First-principles data

We ran ωB97X-D3(BJ) on the gas-phase abstraction Ir(EtCp)(CO)2 + O → Ir(cyclo[C(CH2CH2)CHCHCHCH])(CO)2 + OH and found that its Hirshfeld atomic charge of iridium in product 1 is 0.04 e, its O-H bond length in the second product (bond formed by the reaction) is 0.98 Å, its MBO(O–H) for the new bond in the second product is 0.99 and its O Hirshfeld charge (product 2) is -0.17 e.
When the gas-phase abstraction Ir(Me-amd)(CO)2 + NH2 → Ir(CH3NC(CH2)NCH3)(CO)2 + NH3 (Me-amd: N,N'-dimethylacetamidinate) is calculated with ωB97X-D3(BJ), the Hirshfeld atomic charge of iridium in product 1 is 0.07 e, the N-H bond length in the second product (bond formed by the reaction) is 1.01 Å, the MBO(N–H) for the new bond in the second product is 1.00 and the N Hirshfeld charge (product 2) is -0.33 e.